At the TASK level, PdS6Br2 (space group P-1, No. 2) ([001] axis strained by +1%, remaining dimensions unchanged) shows a theoretical direct band gap of 1.396 eV.